## tantalum monocarbide (TaC) (No. 225), O interstitial defect, lowest-energy site, O coordinated by 1 C, relative to gas-phase O2
RPBE on rescaled r2SCAN geometries results
remark: not checked against measurements
dissolution energy neglecting zero-point vibrations: 2.50 eV
energy of solution corrected for zero-point vibrations using r2SCAN frequencies: 2.57 eV

## unsupported 6-cation-layer (001) slab cleaved from ferroelectric o-ZrO2 (Pca21), polar c axis, 1×2 supercell, 3 OH⁻ adsorbed on the positive surface and as many H⁺ on the negative surface per 53 Å² cell
r2SCAN+rVV10 results
remark: not checked against measurements
average metal–oxygen bond distance for O bonded to 2 cations at the positively poled surface: 2.00 angstrom
average Bader charge on O atoms bonded to 2 cations at the positively polarized surface: -1.28 e
average metal–oxygen bond distance for O bonded to 3 cations at the positively poled surface: 2.08 angstrom
average Bader charge on O atoms bonded to 3 cations at the positively polarized surface: -1.31 e
average metal–oxygen bond distance for O bonded to 4 cations at the positively poled surface: 2.22 angstrom
average Bader charge on O atoms bonded to 4 cations at the positively polarized surface: -1.36 e

## non-crystalline SiO2 with 4.1 surface OH groups per square nanometer, reaction Ru(tmm)(CO)3 → Ru(tmm)(CO)2* + CO (Ru(tmm)(CO)3 = tricarbonyl(trimethylenemethane)ruthenium) at a full inhibitor layer of trimethoxy(phenyl)silane (bound by SiPh(OMe)3 + H* → SiC8H11O2* + CH4O; 2.1 per nm²), 10 Pa gas pressure, 1.45 nm² cell
transition-state theory on HSE06-D3(BJ)//r2SCAN+rVV10 results
remark: not checked against measurements; one patch of a glass that a learned potential made; the slab has a lower form; with estimated vibrations
log10 of the net rate per site in s⁻¹ at 150 °C, ignoring competing reactions: -26.2
log10 of the net rate per site in s⁻¹ at 250 °C, ignoring competing reactions: -21.5
log10 of the net rate per site in s⁻¹ at 350 °C, ignoring competing reactions: -18.3

## surface reaction SiHCl2* → SiCl2* + H* on the Si-terminated PtSi(011) surface (axes b < a < c)
harmonic transition-state theory on RPBE//rev-vdW-DF2 results
base-10 logarithm of the forward reaction rate constant in s⁻¹ at 200 °C: 4.9
base-10 logarithm of the forward reaction rate constant in s⁻¹ at 300 °C: 6.3
base-10 logarithm of the forward reaction rate constant in s⁻¹ at 400 °C: 7.3
log10 of the reverse reaction rate per site in s⁻¹ at unit coverages and 300 °C: 5.2